Calculated properties

## F at the Σ11 (332)[1-10] symmetric tilt grain boundary in bcc Mo, one segregated atom for every 0.93 nm² of boundary
r²SCAN results
remark: this method missed its lab check
minimum segregation energy over all sites, relative to a substitutional site in bulk Mo (negative if bound): -2.44 eV